Calculated properties

We ran DFT (r2SCAN) on Cr$_3$Mn$_2$NaS$_8$ in R3m and found that its ΔE$_f$ is -1.03 eV per atom.
We ran DFT (r2SCAN) on PtPd$_4$MnP in P4/mmm and found that its ΔE$_f$ is -0.54 eV per atom.
When Np$_2$K$_3$RbTe$_6$ in C2/m is calculated with r²SCAN+rVV10, the ΔE$_f$ is -1.23 eV per atom.
We ran DFT (r2SCAN) on Pt$_2$NiV in Pmmn and found that its ΔE$_f$ is -0.50 eV per atom.
We ran r²SCAN+rVV10 on Bi$_4$PtRh$_3$Sr$_2$ in P$\bar{4}$m2 and found that its ΔE$_f$ is -0.49 eV per atom.
When V$_4$AgS$_8$ in Pm is calculated with r²SCAN+rVV10, the ΔE$_f$ is -0.97 eV per atom.
When Pa2Pu2S7 in Cm is calculated with DFT (r2SCAN), the ΔE$_f$ is -2.02 eV per atom.
When Ir$_3$Ca$_2$ in Immm is calculated with DFT (r2SCAN), the ΔE$_f$ is -0.46 eV per atom.